Calculated properties

With SevenNet-0 (machine-learned potential), we obtain for MgPd<sub>5</sub> in #189 an atomic volume of 15.7 Å3/atom.